DFT results

Q: What does r2SCAN meta-GGA give for YGeSi (space group Cmcm, orthorhombic)?
A: The density is 5.02 g/cm³, the energy above competing phases is 68 meV/atom, the cohesive energy is 4.83 eV/atom and the states at Fermi level is 0.41 per eV per atom.

Task: estimate the r2SCAN meta-GGA result for KBaAsO<sub>4</sub> (space group Pnma, orthorhombic).
Answer: density 4.43 g/cm³, energy above competing phases -21 meV/atom and cohesive energy 4.75 eV/atom

Task: estimate the r2SCAN meta-GGA result for CuP<sub>2</sub> (copper diphosphide) (space group P2<sub>1</sub>/c, monoclinic).
Answer: density 4.35 g/cm³, energy above competing phases -23 meV/atom and cohesive energy 3.73 eV/atom
Experiment gives it a density of 4.2 g/cm³.

Task: estimate the r2SCAN+rVV10 result for Y<sub>2</sub>Zr<sub>2</sub>O<sub>7</sub> (yttrium zirconate) (space group Fd-3m, cubic).
Answer: density 5.47 g/cm³, energy above competing phases 56 meV/atom and cohesive energy 7.53 eV/atom